Simulation summary

1. orthorhombic AgScSnSe2S2 (space group Imma): r2SCAN+rVV10 net magnetization 0.00 μB/atom
2. monoclinic CsZnPH4Br4 (space group P2_1/c): r2SCAN net magnetization 0.00 μB/atom
3. monoclinic Zr25Ge6N8Te4 (space group C2/m): r2SCAN (remark: the magnetic order is undecided) net magnetization 0.00 μB/atom
4. monoclinic Y5Ru2O12 (space group C2/m): r2SCAN net magnetization 0.00 μB/atom